DFT results

Crystal, Space group, Functional, Result
Th3AuC, Cmcm, r2SCAN, DOS(EF) 0.74 per eV per atom
SnSi2O6, C2/c, r2SCAN, K0 109 GPa
Hf6MnRh5, Immm, r2SCAN, heat of formation -0.76 eV per atom
TlRuO3, R-3, r²SCAN+rVV10, DOS effective mass md* of the conduction band 16 m_0; Nc at 300 K 1.6e+21 cm^-3; gap to the next-higher conduction band in the same spin channel 0.19 eV; valence-band hole effective mass 0.59 m_0; DOS effective mass m*_DOS (holes) 0.63 m_0; hole effective density of states (Nv) at 300 K 1.3e+19 cm^-3
Ni2TiO4, Fd-3m, r²SCAN+U, shear elastic modulus 74.7 GPa; Young's modulus 199 GPa; Poisson's ratio 0.33; mass density 5.23 g/cm^3; bulk modulus of elasticity 196 GPa; elastic anisotropy index Aᵁ 0.08
K3UI2Br6, C2/m, r²SCAN+U, calculated energy gap 0.78 eV
CuCNH2S2, P212121, r2SCAN, "number of electrons in occupied 1s states per H atom 0.5; hydrogen 1s band centre (filled states only, valence band top at zero) -9.38 eV; number of electrons in occupied 3p states per S atom 4.4; sulfur 3p band centre (filled states only, valence band top at zero) -3.69 eV"
CaZn4Sn3, P4/mmm, r2SCAN, magnitude of e²qQ/h at the Zn site 5.36 MHz; highest Zn NQR frequency 1.54 MHz
Li3PaSe4, P2/c, r²SCAN shifted to the HSE06 gap, long-wavelength index of refraction 2.57; electronic contribution to the dielectric constant 6.61; refractive index at 589 nm 2.93; long-wavelength birefringence 0.119; birefringence Δn at 589 nm 0.192; photon energy at which the direct absorption coefficient reaches 1 μm⁻¹ 2.31 eV
K2TlAgBr5, Cmc21, r²SCAN+rVV10, mean atoms-in-molecules (AIM) charge on K 0.85 e; mean atoms-in-molecules (AIM) charge on Tl 0.85 e; mean atoms-in-molecules (AIM) charge on Ag 0.48 e; mean atoms-in-molecules (AIM) charge on Br -0.61 e
Rb3GePSe7, P-1, r²SCAN+rVV10, "number of electrons in occupied 4p states per Rb atom 6.0; rubidium 4p band centre (filled states only, valence band top at zero) -10.35 eV; number of electrons in occupied 4s states per Ge atom 1.3; germanium 4s band centre (filled states only, valence band top at zero) -9.38 eV; number of electrons in occupied 4p states per Ge atom 2.3; number of electrons in occupied 3p states per P atom 3.0"
CePd2In, P63/mmc, r2SCAN, Ce 5d contribution to N(EF) in states per eV per Ce atom 0.62; Ce 4f contribution to N(EF) in states per eV per Ce atom 0.96; Pd 4d contribution to N(EF) in states per eV per Pd atom 0.16; In 5s contribution to N(EF) in states per eV per In atom 0.039; In 5p contribution to N(EF) in states per eV per In atom 0.69